Calculated properties

We ran harmonic transition-state theory on r2SCAN+rVV10//rev-vdW-DF2 on HCOOH(ads) → HCOO(ads) + H(ads) on Rh(211) at a CH₂CHCH₂ precoverage of 2.8 nm⁻² (1.07 nm² surface supercell) (remark: the same calculation in rev-vdW-DF2 missed its lab check on clean surfaces' barriers; the slab's lower magnetic state isn't used) and found that its log10(k1/s⁻¹), forward step, T = 200 °C is 11.9, its log10(k1/s⁻¹), forward step, T = 300 °C is 12.1, its log10(k1/s⁻¹), forward step, T = 400 °C is 12.3 and its common logarithm of the rate constant of the back reaction in s⁻¹ per site, at 300 °C and unit coverages is 3.5.